{"compound": "lone Sb atom on a free-standing 1H-MoS₂ sheet, one layer thick, with Re substituting for one Mo", "method": "r²SCAN+rVV10", "remark": "not checked against measurements; a trap on the path costs more to leave", "through-sheet diffusion barrier from where the atom lands [eV]": 5.72}
{"compound": "1H-MoS₂ monolayer, free-standing, with one top-side S point vacancy and one Fe atom", "method": "RPBE on r²SCAN+rVV10 geometries", "remark": "not checked against measurements; assumes that the spin changes freely", "Ea for penetration of the sheet from above, from the landing site [eV]": 3.31, "penetration barrier from below, relative to the landing site [eV]": 1.98}
{"compound": "Sn adatom on free-standing 1H-MoS₂ monolayer with a MoS_3 vacancy cut from the upper face, one Mo removed with three of its S neighbours", "method": "RPBE on r²SCAN+rVV10 geometries", "remark": "not checked against measurements; leaving the opening costs more", "Ea for penetration of the sheet from above, from the landing site [eV]": 0.53, "penetration barrier from below, relative to the landing site [eV]": 0.86}
{"compound": "one Ir atom on free-standing monolayer 1T-SnS2 with one S vacancy in the upper face", "method": "r²SCAN+rVV10", "remark": "not checked against measurements; from below, a trap on the path costs more to leave", "Ea for penetration of the sheet from above, from the landing site [eV]": 1.74, "penetration barrier from below, relative to the landing site [eV]": 1.93}
{"compound": "one W atom on free-standing monolayer h-BN with a four-atom hole (one N and its three neighbours) whose 6 rim atoms each carry one H", "method": "r²SCAN+rVV10", "remark": "not checked against measurements; assumes that the spin changes freely", "through-sheet diffusion barrier from where the atom lands [eV]": 1.23}
{"compound": "single Li atom on freestanding GaS monolayer with one S vacancy in the top S layer", "method": "HSE06+rVV10 on r²SCAN+rVV10 geometries", "remark": "not checked against measurements", "Ea for penetration of the sheet from above, from the landing site [eV]": 1.50, "penetration barrier from below, relative to the landing site [eV]": 1.63}
{"compound": "one zinc atom on free-standing graphene with a six-atom hole (one ring) whose 6 rim atoms each carry one hydrogen atom", "method": "HSE06+rVV10 on r²SCAN+rVV10 geometries", "remark": "not checked against measurements", "through-sheet diffusion barrier from where the atom lands [eV]": 2.18}
{"compound": "Cu adatom on free-standing 1H-MoS₂ monolayer with a MoS_3 vacancy cut from the upper face, one Mo removed with three of its S neighbours", "method": "r²SCAN+rVV10", "remark": "not checked against measurements; the atom falls into the opening, which then holds it; a hop in from further out wasn't calculated; leaving the opening costs more", "Ea for penetration of the sheet from above, from the landing site [eV]": 0.00, "penetration barrier from below, relative to the landing site [eV]": 0.00}
{"compound": "one Na adatom on a free-standing one-layer h-BN sheet with a single B vacancy whose 3 rim atoms are O in place of the host atoms", "method": "r²SCAN+rVV10", "remark": "not checked against measurements", "through-sheet diffusion barrier from where the atom lands [eV]": 3.32}
{"compound": "Cr adatom on free-standing 1H-MoSe₂ monolayer with a MoSe_3 vacancy cut from the upper face, one Mo removed with three of its Se neighbours", "method": "RPBE on r²SCAN+rVV10 geometries", "remark": "not checked against measurements; leaving the opening costs more", "Ea for penetration of the sheet from above, from the landing site [eV]": 1.16, "penetration barrier from below, relative to the landing site [eV]": 1.16}
{"compound": "isolated Pd atom on substrate-free 1H-MoSe₂ single layer with a through-thickness Se divacancy, one Se atom missing from each face at the same lateral site", "method": "rev-vdW-DF2 on r²SCAN+rVV10 geometries", "remark": "not checked against measurements", "through-sheet diffusion barrier from where the atom lands [eV]": 2.50}
{"compound": "single Ag atom on unsupported graphene with a six-carbon pore, one hexagon in size, whose 6 pore-edge atoms are substituted by O", "method": "HSE06+rVV10 on r²SCAN+rVV10 geometries", "remark": "not checked against measurements", "through-sheet diffusion barrier from where the atom lands [eV]": 0.21}
{"compound": "one Au atom on a free-standing pristine WS₂ monolayer with the trigonal prismatic 1H structure", "method": "HSE06+rVV10 on r²SCAN+rVV10 geometries", "remark": "not checked against measurements", "through-sheet diffusion barrier from where the atom lands [eV]": 6.88}
{"compound": "1H-MoSe₂ monolayer, free-standing, with one top-side Se point vacancy and one Co atom", "method": "HSE06+rVV10 on r²SCAN+rVV10 geometries", "remark": "not checked against measurements", "Ea for penetration of the sheet from above, from the landing site [eV]": 3.50, "penetration barrier from below, relative to the landing site [eV]": 1.98}
{"compound": "one Nb atom on free-standing monolayer 1H-MoS2 with two neighbouring empty S columns", "method": "rev-vdW-DF2 on r²SCAN+rVV10 geometries", "remark": "not checked against measurements; a trap on the path costs more to leave; leaving the opening costs more", "through-sheet diffusion barrier from where the atom lands [eV]": 2.13}
{"compound": "1H-TaS₂ monolayer, free-standing, with one top-side S point vacancy and one Zn atom", "method": "rev-vdW-DF2", "remark": "not checked against measurements", "Ea for penetration of the sheet from above, from the landing site [eV]": 3.61, "penetration barrier from below, relative to the landing site [eV]": 2.85}
{"compound": "single Na atom on freestanding pristine monolayer 1T-ZrS₂", "method": "rev-vdW-DF2 on r²SCAN+rVV10 geometries", "remark": "not checked against measurements; may not be converged", "through-sheet diffusion barrier from where the atom lands [eV]": 4.44}
{"compound": "one K atom on free-standing monolayer 1H-NbS2 with two S vacancies, one in each face and as close as they can be", "method": "RPBE on rev-vdW-DF2 geometries", "remark": "not checked against measurements", "through-sheet diffusion barrier from where the atom lands [eV]": 4.15}
{"compound": "single Zn atom on suspended single-layer 1T-ZrS₂ with one V_S in the top face", "method": "HSE06+rVV10 on r²SCAN+rVV10 geometries", "remark": "not checked against measurements; assumes that the spin changes freely", "Ea for penetration of the sheet from above, from the landing site [eV]": 1.86, "penetration barrier from below, relative to the landing site [eV]": 0.52}
{"compound": "Ru single atom + V_S(top) + V_S(bottom), nearest pair, in free-standing 1T-TiS₂ monolayer", "method": "RPBE on r²SCAN+rVV10 geometries", "remark": "not checked against measurements; the empty opening is metastable", "through-sheet diffusion barrier from where the atom lands [eV]": 0.94}
{"compound": "one Y adatom on free-standing graphene with an alternating N,O rim-substituted divacancy (4 substituted sites)", "method": "r²SCAN+rVV10", "remark": "not checked against measurements; leaving the opening costs more", "through-sheet diffusion barrier from where the atom lands [eV]": 1.90}
{"compound": "Pb (single atom) / free-standing 1L h-BN with one V_B", "method": "rev-vdW-DF2 on r²SCAN+rVV10 geometries", "remark": "not checked against measurements; leaving the opening costs more", "through-sheet diffusion barrier from where the atom lands [eV]": 4.57}
{"compound": "one Al atom on free-standing graphene with a divacancy whose 4 rim atoms each carry one H", "method": "rev-vdW-DF2 on r²SCAN+rVV10 geometries", "remark": "not checked against measurements", "through-sheet diffusion barrier from where the atom lands [eV]": 1.74}
{"compound": "single Fe atom on freestanding pristine monolayer 1T-SnS₂", "method": "RPBE on r²SCAN+rVV10 geometries", "remark": "not checked against measurements; assumes that the spin changes freely", "through-sheet diffusion barrier from where the atom lands [eV]": 1.84}
{"compound": "one Ni atom on a free-standing 1H-WSe₂ monolayer with an Se tetravacancy, two adjacent sites vacant in both the top and bottom faces", "method": "rev-vdW-DF2 on r²SCAN+rVV10 geometries", "remark": "not checked against measurements; a trap on the path costs more to leave; assumes that the spin changes freely; leaving the opening costs more", "through-sheet diffusion barrier from where the atom lands [eV]": 1.05}
{"compound": "single Mo atom on free-standing monolayer 1H-MoSe₂ with one Se of the top layer substituted by O", "method": "RPBE on r²SCAN+rVV10 geometries", "remark": "not checked against measurements; a trap on the path costs more to leave; from below, a trap on the path costs more to leave; assumes that the spin changes freely", "Ea for penetration of the sheet from above, from the landing site [eV]": 0.63, "penetration barrier from below, relative to the landing site [eV]": 0.27}
{"compound": "single Pt atom on freestanding pristine monolayer 1T-ZrS₂", "method": "rev-vdW-DF2 on r²SCAN+rVV10 geometries", "remark": "not checked against measurements; may not be converged", "through-sheet diffusion barrier from where the atom lands [eV]": 2.09}
{"compound": "single Cu atom on free-standing monolayer 1H-WS₂ with one S of the top layer substituted by O", "method": "HSE06+rVV10 on r²SCAN+rVV10 geometries", "remark": "not checked against measurements", "Ea for penetration of the sheet from above, from the landing site [eV]": 4.69, "penetration barrier from below, relative to the landing site [eV]": 4.77}
{"compound": "one In atom on free-standing monolayer 1T-ZrS2 with two S vacancies, one in each face and as close as they can be", "method": "rev-vdW-DF2 on r²SCAN+rVV10 geometries", "remark": "not checked against measurements; the empty opening is metastable; assumes that the spin changes freely", "through-sheet diffusion barrier from where the atom lands [eV]": 1.35}
{"compound": "one Ag atom on free-standing pristine monolayer 1H-MoSe2", "method": "r²SCAN+rVV10", "remark": "not checked against measurements", "through-sheet diffusion barrier from where the atom lands [eV]": 4.03}
{"compound": "one Co atom on free-standing pristine monolayer InSe", "method": "r²SCAN+rVV10", "remark": "not checked against measurements; a trap on the path costs more to leave", "through-sheet diffusion barrier from where the atom lands [eV]": 0.60}
{"compound": "1H-MoSe₂ monolayer, free-standing, with one top-side Se point vacancy and one Cu atom", "method": "RPBE on r²SCAN+rVV10 geometries", "remark": "not checked against measurements", "Ea for penetration of the sheet from above, from the landing site [eV]": 3.67, "penetration barrier from below, relative to the landing site [eV]": 2.25}